{"compound": "MnRhF6", "space_group": "R-3", "method": "r2SCAN meta-GGA", "remark": "not the ground state", "density of states within about 0.2 eV of the Fermi level [states/eV per atom]": 0.677, "spin polarisation near the Fermi level [%]": 100, "largest spin moment on one atom [μB]": 3.593}
{"compound": "Pd₂PtSn", "space_group": "P4/mmm", "system": "under biaxial strain of -4.5% in the (001) plane", "method": "DFT (PBEsol)", "density of states within about 0.2 eV of the Fermi level [states/eV per atom]": 0.231, "mean Fermi velocity [10⁵ m/s]": 3.287, "energy relative to the unstrained cell [meV/atom]": 61.71, "mean in-plane stress, positive in tension [GPa]": -15.24}
{"compound": "TaWInC", "space_group": "P6̄m2", "method": "HSE06 hybrid DFT", "density of states within about 0.2 eV of the Fermi level [states/eV per atom]": 0.341, "shear modulus (Hill average) [GPa]": 97.63, "Young's modulus (Hill average) [GPa]": 250.5, "elastic constant C11 [GPa]": 313.1, "elastic constant C12 [GPa]": 94.20, "elastic constant C13 [GPa]": 154.2}
{"compound": "TiTaRe2", "space_group": "Pmmm", "method": "DFT-LDA", "density of states within about 0.2 eV of the Fermi level [states/eV per atom]": 0.516, "mean Fermi velocity [10⁵ m/s]": 6.106}
{"compound": "Ba2Pd3", "space_group": "Immm", "system": "on the lattice of Sr2Pd3", "method": "r2SCAN meta-GGA", "density of states within about 0.2 eV of the Fermi level [states/eV per atom]": 0.232}
{"compound": "MgZnGe", "space_group": "F4̄3m", "method": "HSE06 hybrid DFT", "density of states within about 0.2 eV of the Fermi level [states/eV per atom]": 0.147, "shear modulus (Hill average) [GPa]": 28.30, "Young's modulus (Hill average) [GPa]": 73.52, "elastic constant C11 [GPa]": 85.74, "elastic constant C12 [GPa]": 48.55, "elastic constant C44 [GPa]": 37.51}
{"compound": "Sb₂AlNAs₂", "space_group": "P3m1", "method": "DFT-LDA", "density of states within about 0.2 eV of the Fermi level [states/eV per atom]": 0.298}
{"compound": "TaWS₄", "space_group": "P6̄m2", "method": "HSE06+D3(BJ)", "density of states within about 0.2 eV of the Fermi level [states/eV per atom]": 0.301, "shear modulus (Hill average) [GPa]": 52.11, "Young's modulus (Hill average) [GPa]": 127.2, "Poisson's ratio (Hill average)": 0.221}
{"compound": "ZrMoNbN3", "space_group": "P3m1", "method": "PBEsol+SOC", "density of states within about 0.2 eV of the Fermi level [states/eV per atom]": 0.515}
{"compound": "Cu₂ZnSnSe₃Te", "space_group": "Cm", "system": "under biaxial strain of -2.4% in the (001) plane", "method": "r2SCAN meta-GGA", "density of states within about 0.2 eV of the Fermi level [states/eV per atom]": 0.036, "energy relative to the unstrained cell [meV/atom]": 6.591, "mean in-plane stress, positive in tension [GPa]": -1.842}
{"compound": "Mo₂RhNi", "space_group": "I4/mmm", "method": "optPBE-vdW", "remark": "doubtful: the average over energy may be far from the value at the Fermi level itself, and can even change the other way", "density of states within about 0.2 eV of the Fermi level [states/eV per atom]": 1.011, "mean Fermi velocity [10⁵ m/s]": 3.541}
{"compound": "LaN", "space_group": "P6₃/mmc", "system": "using the YN cell parameters", "method": "DFT (PBEsol)", "density of states within about 0.2 eV of the Fermi level [states/eV per atom]": 0.281, "mean Fermi velocity [10⁵ m/s]": 3.885}
{"compound": "Mg₃Y₃RhSi₂", "space_group": "P6̄2m", "method": "DFT (PBEsol)", "density of states within about 0.2 eV of the Fermi level [states/eV per atom]": 0.514, "shear modulus (Hill average) [GPa]": 51.24, "Young's modulus (Hill average) [GPa]": 126.6, "elastic constant C11 [GPa]": 134.8, "elastic constant C12 [GPa]": 40.34, "elastic constant C13 [GPa]": 60.72}
{"compound": "ZrAgGa2", "space_group": "P4/mmm", "method": "TM", "density of states within about 0.2 eV of the Fermi level [states/eV per atom]": 0.345, "mean Fermi velocity [10⁵ m/s]": 6.393}
{"compound": "IrAl₇", "space_group": "Cmmm", "method": "r²SCAN+rVV10", "density of states within about 0.2 eV of the Fermi level [states/eV per atom]": 0.308}
{"compound": "W₅TiAl₂", "space_group": "P4̄m2", "method": "r²SCAN+SOC", "density of states within about 0.2 eV of the Fermi level [states/eV per atom]": 0.422}
{"compound": "Ca₄La₄IrRu", "space_group": "I4/mmm", "system": "(001) biaxial strain, ε∥ = +1%, ε⊥ = 0", "method": "r2SCAN meta-GGA", "density of states within about 0.2 eV of the Fermi level [states/eV per atom]": 0.783, "energy relative to the unstrained cell [meV/atom]": 2.223, "mean in-plane stress, positive in tension [GPa]": 0.958}
{"compound": "KNa₂Hg₃SbP", "space_group": "R3m", "method": "WC", "density of states within about 0.2 eV of the Fermi level [states/eV per atom]": 0.402}
{"compound": "ordered Ta₀.₅Nb₀.₅As₀.₅P₀.₅", "space_group": "Pmm2", "method": "DFT-LDA", "density of states within about 0.2 eV of the Fermi level [states/eV per atom]": 0.107}
{"compound": "HfAuCd₂", "space_group": "F4̄3m", "method": "vdW-DF3-opt2", "density of states within about 0.2 eV of the Fermi level [states/eV per atom]": 0.390, "mean Fermi velocity [10⁵ m/s]": 6.368, "shear modulus (Hill average) [GPa]": 28.01, "Young's modulus (Hill average) [GPa]": 77.71, "elastic constant C11 [GPa]": 125.4, "elastic constant C12 [GPa]": 109.5}
{"compound": "NbWAl", "space_group": "I4mm", "method": "DFT (PBEsol)", "density of states within about 0.2 eV of the Fermi level [states/eV per atom]": 0.496, "mean Fermi velocity [10⁵ m/s]": 3.968, "shear modulus (Hill average) [GPa]": 92.27, "Young's modulus (Hill average) [GPa]": 238.7, "elastic constant C11 [GPa]": 288.8, "elastic constant C12 [GPa]": 161.0}
{"compound": "Sc₂TiZn₆", "space_group": "P6/mmm", "method": "HSE06 hybrid DFT", "density of states within about 0.2 eV of the Fermi level [states/eV per atom]": 0.386, "spin polarisation near the Fermi level [%]": 7.48, "largest spin moment on one atom [μB]": 1.080}
{"compound": "Sc₂CuAl", "space_group": "P4/mmm", "method": "DFT (PBEsol)", "density of states within about 0.2 eV of the Fermi level [states/eV per atom]": 0.680, "mean Fermi velocity [10⁵ m/s]": 3.195, "shear modulus (Hill average) [GPa]": 48.47, "Young's modulus (Hill average) [GPa]": 123.0, "elastic constant C11 [GPa]": 131.4, "elastic constant C12 [GPa]": 58.94}
{"compound": "ordered ZrAl₀.₅In₀.₅", "space_group": "I4/mmm", "method": "DFT-LDA", "density of states within about 0.2 eV of the Fermi level [states/eV per atom]": 0.683, "mean Fermi velocity [10⁵ m/s]": 4.349}